Computed values

- yttrium tritelluride in Cmcm: r2SCAN+rVV10 ħω_p,b 0.57 eV, c-axis plasma frequency 7.50 eV, ħω_p (largest principal component) 7.50 eV
- ScTe₃ in Cmcm: r2SCAN+rVV10 ħω_p,b 0.58 eV, c-axis plasma frequency 7.69 eV, ħω_p (largest principal component) 7.69 eV
- lutetium tritelluride in Cmcm: r2SCAN+rVV10 ħω_p,b 0.59 eV, c-axis plasma frequency 7.67 eV, ħω_p (largest principal component) 7.67 eV
- Rb₄Pd in Pmmn: r2SCAN+rVV10 ħω_p,b 3.41 eV, c-axis plasma frequency 1.08 eV, ħω_p (largest principal component) 3.41 eV
- LiHf4S7 in R3m: r2SCAN+rVV10 ħω_p,b 4.25 eV, c-axis plasma frequency 0.07 eV, ħω_p (largest principal component) 4.25 eV
- Na₂MgBi₂ in P4/nmm: r2SCAN+rVV10 ħω_p,b 5.28 eV, c-axis plasma frequency 0.34 eV, ħω_p (largest principal component) 5.28 eV
- KW₃Te₃ in P6₃/m: r2SCAN+rVV10 ħω_p,b 0.16 eV, c-axis plasma frequency 2.94 eV, largest intraband plasma frequency 2.94 eV, ω_p,max/ω_p,mid 9.8